CuAlTe2 (P3m1), -1% biaxial strain in the (0001) plane / PBEsol / strain perpendicular to the (0001) plane 0.589 %
rhombohedral MgCdSn2O6 (R3), +2% biaxial strain in the (0001) plane / PBE / strain perpendicular to the (0001) plane -1.587 %
hexagonal V2WMoS8 (P-6m2), +1.5% biaxial strain in the (0001) plane / rev-vdW-DF2 / strain perpendicular to the (0001) plane -0.638 %
hexagonal PtVSi (P63/mmc), +0.75% biaxial strain in the (0001) plane / PBEsol / strain perpendicular to the (0001) plane -0.679 %
trigonal SnBi2Sb2Te7 (P3m1), +1.6% biaxial strain in the (0001) plane / rev-vdW-DF2 / strain perpendicular to the (0001) plane -1.785 %
rhombohedral ordered In0.5Al0.5P (R3m), +2% biaxial strain in the (0001) plane / PBE / strain perpendicular to the (0001) plane -1.025 %
trigonal Na2PdC2 (P-3m1), +2.4% biaxial strain in the (0001) plane / PBEsol / strain perpendicular to the (0001) plane -0.196 %
trigonal Au5CuSn6 (P-3m1), +1.6% biaxial strain in the (0001) plane / r²SCAN / strain perpendicular to the (0001) plane -0.935 %
θ-tantalum mononitride (P-6m2), -1.5% biaxial strain in the (0001) plane / PBE / strain perpendicular to the (0001) plane 0.562 %
rhombohedral La2PbTiO6 (R-3), +3.6% biaxial strain in the (0001) plane / PBE / strain perpendicular to the (0001) plane -1.404 %
trigonal In2Al4N5Sb (P3m1), -2% biaxial strain in the (0001) plane / rev-vdW-DF2 / strain perpendicular to the (0001) plane 0.725 %
hexagonal Mo3VS8 (P-6m2), -1.5% biaxial strain in the (0001) plane / PBE+D3(BJ) / strain perpendicular to the (0001) plane 0.557 %